Calculated properties

Sr$_{2}$Li$_{2}$SbP (space group P-6m2) was studied in DD-r2SCANH with spin-orbit coupling, where its minimum direct energy gap less the fundamental gap with the dielectric-dependent hybrid DD-r²SCANH equals 0.27 eV. Cd$_{2}$SiS$_{4}$ (space group I-42m) was studied in DD-r2SCANH with spin-orbit coupling, where its minimum direct energy gap less the fundamental gap with the dielectric-dependent hybrid DD-r²SCANH equals 0.40 eV. Within DD-r2SCANH with spin-orbit coupling, PbI$_{2}$ (lead iodide) (space group Pnnm) is found to have a minimum direct energy gap less the fundamental gap with the dielectric-dependent hybrid DD-r²SCANH of 0.13 eV. chernovite-(Y) (yttrium arsenate) was studied in DD-r2SCANH with spin-orbit coupling, where its minimum direct energy gap less the fundamental gap with the dielectric-dependent hybrid DD-r²SCANH equals 0.00 eV. TaTl$_{3}$O$_{4}$ (space group Imm2) was studied in DD-r2SCANH with spin-orbit coupling, where its minimum direct energy gap less the fundamental gap with the dielectric-dependent hybrid DD-r²SCANH equals 0.52 eV. SrAl$_{4}$O$_{7}$ (strontium dialuminate) (space group C2/c) was studied in DD-r2SCANH with spin-orbit coupling, where its minimum direct energy gap less the fundamental gap with the dielectric-dependent hybrid DD-r²SCANH equals 0.00 eV. LiNa$_{2}$Sb (space group P6$_{3}$/mmc) was studied in DD-r2SCANH with spin-orbit coupling, where its minimum direct energy gap less the fundamental gap with the dielectric-dependent hybrid DD-r²SCANH equals 0.00 eV. double perovskite ReSr$_{2}$LiO$_{6}$ (space group Fm-3m) was studied in DD-r2SCANH with spin-orbit coupling, where its minimum direct energy gap less the fundamental gap with the dielectric-dependent hybrid DD-r²SCANH equals 0.09 eV. Within DD-r2SCANH with spin-orbit coupling, Pb$_{2}$BrCl$_{3}$ (space group Pmn2$_{1}$) is found to have a minimum direct energy gap less the fundamental gap with the dielectric-dependent hybrid DD-r²SCANH of 0.24 eV. Within DD-r2SCANH with spin-orbit coupling, SnZnK$_{2}$Se$_{4}$ (space group I-42m) is found to have a minimum direct energy gap less the fundamental gap with the dielectric-dependent hybrid DD-r²SCANH of 0.04 eV. CaMg$_{2}$N$_{2}$ (calcium magnesium nitride) (space group P-3m1) was studied in DD-r2SCANH, where its minimum direct energy gap less the fundamental gap with the dielectric-dependent hybrid DD-r²SCANH equals 0.00 eV. Within DD-r2SCANH with spin-orbit coupling, Hg$_{2}$Cs$_{3}$F$_{7}$ (space group I4/mmm) is found to have a minimum direct energy gap less the fundamental gap with the dielectric-dependent hybrid DD-r²SCANH of 1.72 eV.